Simulation summary

Formula  Space group  Case  Theory  Remark  Result
splitting of chemisorbed SiBr4 into adsorbed SiBr3 and a bromine adatom on Si-terminated TaSi2(10-12)  -  -  rev-vdW-DF2  not checked against measurements  ΔE of reaction with adsorbates at infinite separation -1.41 eV
N on O's site in amorphous In-Ga oxide (In:Ga = 1:1)  -  mean over sites  HISS  a learned potential made the glass; not checked against measurements, and a related check on crystals missed; a single hole may be bound too weakly  correlation energy U including structural relaxation 0.08 eV
cobalt disilicide  Fm-3m  self-supporting film (orientation (110), thickness 1.88 nm), 10-atomic-layer film with current flowing along [001] at 300 K  RPBE on rescaled r2SCAN geometries  not checked against measurements  G_ball/W 11.5 G₀/nm; specific ballistic conductance G_b/A 0.469 ×10¹⁵ S/m²; area-normalized ballistic conductance relative to bulk 0.596; conductivity relative to bulk at the same constant relaxation time 0.354
clean Si(001)-2×1 with −1.5% in-plane biaxial strain  -  reaction GeH4(g) → GeH3* + H* (dissociative adsorption) at the two atoms of one dimer (bare Si and bare Si), surface cell area 2.29 nm²  rev-vdW-DF2//r2SCAN+rVV10  not checked against measurements  adsorption energy before reaction, E(adsorbed) − E(separated) -0.41 eV; reaction energy ΔE, separated reactants → product -2.15 eV
yttrium aluminum nitride (YAl3N4)  Cm  H_N defect, ordered alloy, lattice site 2a, coordination shell Al ×2, Y ×2 at avg. 1.99 Å  DFT-r2SCAN  -  Bader charge on H for defect charge state q = +2 -0.79 e; Bader charge on H for defect charge state q = +1 -0.83 e; Bader charge on H for defect charge state q = 0 -0.82 e
helium–mercury neutral-atom pair in isolation  -  lowest-energy state found, separate α and β spatial orbitals  scalar-relativistic r2SCAN  -  difference between the numbers of majority- and minority-spin electrons at 1.4 Å 0.00; difference between the numbers of majority- and minority-spin electrons at 1.5 Å 0.00; difference between the numbers of majority- and minority-spin electrons at 1.6 Å 0.00; difference between the numbers of majority- and minority-spin electrons at 1.8 Å 0.00; difference between the numbers of majority- and minority-spin electrons at 2 Å 0.00; difference between the numbers of majority- and minority-spin electrons at 2.2 Å 0.00
loss of one H atom from adsorbed CH2OH to the Mo(110) surface, leaving CHOH* and H*  -  -  RPBE//rev-vdW-DF2  -  forward activation barrier from the adsorbed reactant 0.66 eV
amorphous-phase Al2O3  -  reaction Al-O + H2 → Al-H + H-O of one molecule with one Al-O bond, single representative site, originally r(Al–O) = 1.79 Å, 5 O on the target Al, 3 Al on the leaving O, angles to the bond 121°/129°, molecule alongside prior to reaction  r2SCAN+rVV10  a learned potential made the glass  Bader charge on the attacked Al atom 2.50 e; Bader charge on the leaving O atom -1.65 e; QTAIM charge of the molecule's attacking H atom -0.04 e; q_Bader(transferred H) -0.02 e
the Σ3 (552)/(112)[1-10] asymmetric tilt grain boundary in CsCl-type RuAl  -  -  LDA + Landauer transport  the same calculation in r2SCAN missed its lab check on pure metals' clean boundaries; its magnetic state is unsure  spin-resolved specific resistance (spin up) 3.01 fΩ m²; spin-down RA product 3.01 fΩ m²
reaction AlH(CH3)2* → Al(CH3)2* + H* on Al-terminated θ-CuAl2(001) precovered with 15.7 Al per nm²  -  1.46 nm² surface supercell  optB88-vdW//rev-vdW-DF2  this method puts whole depositions too far uphill  ΔE of reaction with adsorbates at infinite separation 0.19 eV
monoclinic hafnium(IV) oxide  -  La_Hf defect, charge 0, spin 1/2, about C1 symmetry, nucleus: Hf with 7 O at 2.03 to 2.22 Å, 3.12 Å from the atom with the most spin  DFT-HSE06  the isotropic part lacks core polarization  isotropic hyperfine coupling constant of ¹⁷⁷Hf -7.31 MHz; ¹⁷⁷Hf anisotropic hyperfine parameter b (A∥ = a + 2b) -0.32 MHz
periclase (magnesium monoxide)  -  N_O-Va_O associate, most stable configuration on the diffusion path  DFT-HSE06  a rival form or path lies close; not checked against measurements  relaxation volume in charge state +1 with the Fermi level at the valence band maximum 7.3 Å³; relaxation volume ΔV_rel of the +1 charge state, Fermi energy at the conduction band edge 17.7 Å³